First-principles data

According to CAM-B3LYP, B2AsBi [P-4m2] (on the lattice of B2AsSb) has a theoretical energy band gap of 3.55 eV.
According to DFT (PBEsol), Zn$_{3}$LaSi [I4mm, #107] (cell parameters taken from LaZn$_{3}$Al) has a ρ$_{0}$ × λ (∥ c) of 17.38 10⁻¹⁶ Ω m².